crystal  symmetry  case  functional  remark  result
HfTaNbC3  P4mm, no. 99  neutral C-site vacancy (next to 4 Nb and 2 Ta), 48-atom cell  r2SCAN+SOC  -  density of states within about 0.4 eV of the Fermi level 0.280 states/eV per atom
HfPt4Se10  P-3m1, no. 164  neutral Pt-site vacancy (site 1 of 2), 45-atom cell  r2SCAN+D3(BJ)-ATM  -  density of states within about 0.4 eV of the Fermi level 0.187 states/eV per atom
Cu2In  Fd-3m  Ga substituting for In, 1 in 8  r2SCAN+SOC  doubtful  density of states within about 0.4 eV of the Fermi level 0.268 states/eV per atom
FeCo2Ga  Fm-3m, no. 225  Cd replacing Co, 1 in 16  DFT (LDA)  -  density of states within about 0.4 eV of the Fermi level 0.800 states/eV per atom; spin polarisation near the Fermi level -42.93 %; net spin moment of the cell 38.45 μB; largest spin moment on one atom 2.679 μB
Sc2SbBi  Pbcm, no. 57  -  optB88-vdW  -  density of states within about 0.4 eV of the Fermi level 0.289 states/eV per atom
HfFe4Al  F-43m, no. 216  neutral Hf on the Al site, 24-atom cell  DFT-PBEsol  -  density of states within about 0.4 eV of the Fermi level 0.854 states/eV per atom; spin polarisation near the Fermi level -0.25 %; net spin moment of the cell 22.48 μB; largest spin moment on one atom 1.603 μB
VRuFePt  Pmmm, no. 47  neutral vanadium on the Fe site, 32-atom cell  r2SCAN+rVV10  doubtful  density of states within about 0.4 eV of the Fermi level 0.694 states/eV per atom; spin polarisation near the Fermi level -40.76 %; net spin moment of the cell 13.54 μB; largest spin moment on one atom 3.159 μB
Au2SiSb5Se6  Cm, no. 8  far pair  DFT-HSE06  -  density of states within about 0.4 eV of the Fermi level 0.254 states/eV per atom
Sc3Cu4Si2  P-62m, no. 189  neutral Si-site vacancy, 27-atom cell  DFT-r2SCAN  -  density of states within about 0.4 eV of the Fermi level 0.513 states/eV per atom
Ba2SrAu6  P-31m  neutral O interstitial, 27-atom cell  DFT-r2SCAN  doubtful: the average over energy may be far from the value at the Fermi level itself, and can even change the other way  density of states within about 0.4 eV of the Fermi level 0.257 states/eV per atom
Ti2In  I4/mmm, no. 139  -  DFT-PBEsol  -  density of states within about 0.4 eV of the Fermi level 0.983 states/eV per atom; elastic constant C11 113.1 GPa; elastic constant C12 143.5 GPa; elastic constant C13 98.38 GPa; elastic constant C33 142.0 GPa; elastic constant C44 110.9 GPa
GeSi3C3Sn  Pm, no. 6  As replacing Sn, 1 in 4  vdW-DF-C09  -  density of states within about 0.4 eV of the Fermi level 0.081 states/eV per atom
Fe2Co2Pd4As3P  Fmm2, no. 42  -  DFT-HSE06  -  density of states within about 0.4 eV of the Fermi level 0.397 states/eV per atom
TiWAl6  C2/m, no. 12  Hf replacing Ti, 1 in 6  DFT-PBEsol  -  density of states within about 0.4 eV of the Fermi level 0.313 states/eV per atom
TiCuAl2  P1, no. 1  neutral Cu-site vacancy, 36-atom cell  OFR2  -  density of states within about 0.4 eV of the Fermi level 0.674 states/eV per atom
HfSi2  C2/c, no. 15  Pb replacing Si (next to 6 Hf and 2 Si), 1 in 20  DFT-PBEsol  -  density of states within about 0.4 eV of the Fermi level 0.280 states/eV per atom